Simulation summary

formula  symmetry  method  cell volume per atom [A^3/atom]
Pb4S2SeTe  C2/m  PET-OMat-S (machine-learned potential)  29.8